At the r²SCAN level, ScNbSi2 (scandium niobium silicide) (P2/c, no. 13) shows a Drude plasma energy ħΩ_p of 2.40 eV, a root-mean-square Fermi velocity of 3.09 ×10⁵ m/s, a ρλ of 30.1 ×10⁻¹⁶ Ω m², a lowest plasma frequency ωp of 2.15 eV, a largest principal plasma frequency of 2.74 eV and a resistivity–mean free path product along the best axis of 28.8 ×10⁻¹⁶ Ω m².